* the reaction Ru(Me-amd)2* → Ru(CH3NC(CH3)NCH2)(Me-amd)* + H* on Ru(0001), Me-amd: N,N'-dimethylacetamidinate: harmonic transition-state theory on rev-vdW-DF2 (remark: this method missed its lab check on barriers) log10 kf(200 °C) in s⁻¹ 9.7, log10 kf(300 °C) in s⁻¹ 10.3, log10 kf(400 °C) in s⁻¹ 10.7, common logarithm of the rate constant of the back reaction in s⁻¹ per site, at 300 °C and unit coverages 5.5
* pseudomorphic Rh overlayer on clean TaC(100): PBEsol (remark: the same calculation in r2SCAN+rVV10 missed its lab check on wetting) energy change per atom on transferring metal from its unstrained bulk to monolayer 1 (negative when it wets) 0.49 eV, incremental formation energy per atom of layer 2 vs. unstrained bulk metal 0.68 eV, incremental formation energy per atom of layer 3 vs. unstrained bulk metal -0.17 eV, change in surface free energy from the first ML at 0 K, with the metal chemical potential set to the bulk metal 0.79 J/m^2, binding energy per atom of the first monolayer relative to free atoms (positive = bound) 6.19 eV
* hexagonal gallium mononitride, gallium vacancy defect (Vac_Ga), charge -2, spin 1/2, about Cs symmetry, nucleus: Ga with 4 N at 1.92 to 1.96 Å, 1.92 Å from the atom with the most spin, mean of 2 alike: HSE06 e²qQ/h for ⁶⁹Ga 14.1 MHz, ηQ 0.24, atomic spin population (Voronoi partitioning) -0.005 electrons, s contribution to the site's PAW-sphere spin magnetisation -0.006 electrons, p-orbital spin population in the atom's PAW sphere -0.011 electrons, Nd↑ − Nd↓ in the atom's PAW sphere 0.009 electrons
* single Hf adatom on a free-standing pristine InSe monolayer: RPBE on r²SCAN+rVV10 geometries (remark: the same calculation in r2SCAN+rVV10 missed its lab check; the atom pulls one of the sheet's from its place; a lower state that displaces an atom of the sheet isn't counted) binding energy at the most stable site, relative to the free atom (positive = bound) 4.24 eV
* In-Ga-Zn oxide (amorphous, 1:1:2 metal atomic ratio), In atom (neighbours O at 2.02, 2.05, 2.10, 2.13 and 2.33 Å; nearest metal Ga at 3.04 Å; 5.16 Å from the defect) at an O vacancy (charge +1; the missing O was bonded to 1 In, 1 Ga and 2 Zn; nearest metals Zn at 1.8 Å, In at 2.0 Å, Zn at 2.3 Å, Ga at 2.5 Å and Zn at 3.2 Å): r2SCAN (remark: a learned potential made the glass; it may ionize in a larger cell; this form is never the stable one in HSE06) atomic s spin population ρs in the PAW sphere 0.003 electrons, p-orbital spin population in the atom's PAW sphere 0.001 electrons, atomic d spin population ρd within the PAW radius 0.001 electrons
* gaseous AsO2(OH)⁺, doublet, cation of: hydroxodioxoarsenic: ωB97X-D3(BJ) zero-point vibrational energy 0.529 eV, lowest vibrational frequency in the harmonic approximation 226 cm^-1, highest harmonic frequency 3685 cm^-1
* CH3NCH* → CH3N* + CH* on the Si-terminated TiSi(210) surface (b < c < a): harmonic transition-state theory on RPBE//rev-vdW-DF2 log10 kf(200 °C) in s⁻¹ 4.0, log10 kf(300 °C) in s⁻¹ 5.7, log10 kf(400 °C) in s⁻¹ 6.9, common logarithm of the rate constant of the back reaction in s⁻¹ per site, at 300 °C and unit coverages -2.2
* a bilayer of α-In2Se3 (fourfold side down) on α-In2Se3 (fourfold side up) midway between AcBbA BcCaB and AcBbA CaAbC stacking, under a vertical pressure of 1 GPa, sites lettered from the bottom, anions in capitals: LDA (remark: not checked against measurements; a layer's own planes slip at some shifts, so it may keep its form only by symmetry) energy (enthalpy) relative to AcBbA BcCaB stacking 34.18 meV per unit cell, vertical distance between the nearest atomic planes of adjacent layers 2.877 Å
* c-elemental silicon, carbon-fluorine pair (C_Si–F_i), charge +1, C1 but nearly Cs symmetry, local vibrational mode: the 2nd highest of 4: r2SCAN ¹²C→¹³C isotope shift of the harmonic frequency for the defect's C atom -16.8 cm^-1, change in harmonic wavenumber when one silicon-28 atom 2.00 Å from the defect's carbon is replaced by silicon-30 -1.9 cm^-1
* slab of AlN(0001) with NH3 on one quarter of the topmost Al atoms and NH2 on all the others, etch step *Al + *NH2 + HF(g) → *Al-F + NH3(g) (HF turning NH2 into NH3), A_cell = 1.00 nm²: r²SCAN+rVV10 (remark: the polar slab has an unscreened field; the saddle covers only a later part of the step; charges from the smooth valence density) net Bader charge on the Al atom involved in the reaction at the transition state 2.42 e, net Bader charge on the N atom involved in the reaction at the transition state -1.59 e, net Bader charge on the F atom involved in the reaction at the transition state -0.84 e, net Bader charge on the H atom involved in the reaction at the transition state 0.54 e
* In-Ga-Zn oxide (amorphous, 1:1:4 metal atomic ratio), O atom (bonded to 2 In and 2 Zn; 3.18 Å from the defect) at an O vacancy holding one H (charge -1; as H on metal; the missing O was bonded to 1 In, 1 Ga and 2 Zn; nearest metals Zn at 1.6 Å, In at 1.6 Å, Zn at 2.1 Å, Zn at 2.4 Å and Ga at 2.9 Å): HSE06 on r²SCAN geometries (remark: such values missed their lab check; a learned potential made the glass; it may ionize in a larger cell; metals trap two of the electrons, and in HSE06 such forms are almost never as stable as charge +1) ¹⁷O C_Q 4.88 MHz
* intermetallic Al2Ca (Fd-3m, no. 227), Ca excess of 0.2 at.%: PBEsol + dilute-defect thermodynamics (remark: the same calculation in r2SCAN missed its lab check on diffusion in compounds) Q_eff (E_f + Em) for diffusion via Al vacancies at 300 °C 1.55 eV, Q_eff (E_f + Em) for diffusion via Ca vacancies at 300 °C 3.43 eV, effective activation energy for diffusion via the Al antisite-vacancy pair at 300 °C (formation + migration) 6.72 eV, effective activation energy for diffusion via the Ca antisite-vacancy pair at 300 °C (formation + migration) 1.51 eV, Q2V,eff at 300 °C (E_f,2V + Em,2V) 4.07 eV, Q_eff (300 °C, Al interstitial, formation + migration) 3.64 eV
* clean Mo(110) vs. a-Si3N4, σ(NH2) = 4.3 nm⁻², σ(NH) = 4.3 nm⁻², initial uptake of MoO2Cl2 after the inhibitor 2,2,6,6-tetramethyl-3,5-heptanedione (enol) (100 Pa; a layer with a one-molecule gap in each cell wherever it stays), gas-phase precursor at a pressure of 10 Pa: transition-state theory on optB88-vdW//r²SCAN+rVV10 (no better than guessing on published processes) (remark: r2SCAN+rVV10 missed its lab check on sticking probabilities; first steps on ideal surfaces, not a film's selectivity; one patch of a glass that a learned potential made; the slab has a lower form; this approach missed its lab check on selectivity; uptake on Mo(110) may be too high) log10(R_Mo(110)/R_Si3N4) for uptake at 250 °C 2.7, log10(R_Mo(110)/R_Si3N4) for uptake at 400 °C 3.0, log10(R_Mo(110)/R_Si3N4) for uptake at 550 °C 3.2
* gas-phase ligand exchange Cu(Me-amd) + SiH2Cl2 → CuCl + SiH2ClN(C(CH3)(NCH3))(CH3), Me-amd: N,N'-dimethylacetamidinate: ωB97X-D3(BJ) ΔS of reaction at 1 bar and 298 K -16.1 J/(mol K), ΔZPE of reaction 4.1 kJ/mol
* carbon (P63/mmc, no. 194), layered graphitic form, fully relaxed tensile deformation in the [0001] direction: optB88-vdW true tensile stress σ at ε = 1% 0.38 GPa, true tensile stress σ at ε = 2.5% 0.86 GPa, true tensile stress σ at ε = 5% 1.46 GPa, true tensile stress σ at ε = 7.5% 1.89 GPa, true tensile stress σ at ε = 10% 2.14 GPa, true tensile stress σ at ε = 11.2% 2.23 GPa
* amorphous InGaZnO4 generated with a cooling rate of 3 K/ps, O atom (bonded to 2 In, 1 Ga and 1 Zn; to 2 In and 1 Ga without the defect; 3.92 Å from the defect) at interstitial H (charge -1; as a hydroxyl; nearest metals Zn at 2.3 Å, Zn at 2.6 Å, Zn at 2.6 Å, In at 2.7 Å and Zn at 2.9 Å): LAK on r²SCAN geometries (remark: such values missed their lab check; a learned potential made the glass; metals trap two of the electrons, and in HSE06 such forms are almost never as stable as charge +1; includes a lasting rearrangement of the glass) ¹⁷O C_Q 2.74 MHz